Calculated properties

W$_3$Pd$_2$Si$_4$ [No. 12] by PBEsol => enthalpy of formation -0.09 eV per atom
Bi$_8$Se$_3$S [No. 156] by PBE => enthalpy of formation -0.15 eV per atom
Ge2BiInTe5 [R3m] by PET-MAD-S 1.6 (machine-learned potential) (remark: doubtful: it includes the strain energy of another functional's geometry) => enthalpy of formation -0.19 eV per atom
ScLuAl2O6 [I-42m] by PBE (remark: doubtful: it includes the strain energy of another functional's geometry) => enthalpy of formation -3.11 eV per atom
GeSc$_2$Te$_4$ [No. 67] by PW91 (remark: doubtful: it includes the strain energy of another functional's geometry) => enthalpy of formation -0.81 eV per atom
RhPt$_2$Pd$_2$Au$_3$ [No. 10] by TPSS (remark: doubtful: it includes the strain energy of another functional's geometry) => enthalpy of formation 0.03 eV per atom
Mg3Zn5O8 [Pm] by r2SCAN (remark: doubtful: it includes the strain energy of another functional's geometry) => enthalpy of formation -2.10 eV per atom
TaNb2C3 [Cm] by PBEsol => enthalpy of formation -0.22 eV per atom
Sr$_3$Hg$_3$As$_2$P [No. 174] by r2SCAN (remark: doubtful: it includes the strain energy of another functional's geometry) => enthalpy of formation -0.75 eV per atom
rutile hafnia [No. 136] by PBE (remark: doubtful) => enthalpy of formation -3.44 eV per atom; vs measured: HfO2 (monoclinic, P21/c): formation enthalpy -1144.7 kJ/mol, or -3.9547 eV/atom (298 K)
Na2Ga [I4/mcm] by PBE => enthalpy of formation -0.05 eV per atom
In3B3N5P [P-6m2] by LDA (remark: doubtful: it includes the strain energy of another functional's geometry) => enthalpy of formation 0.73 eV per atom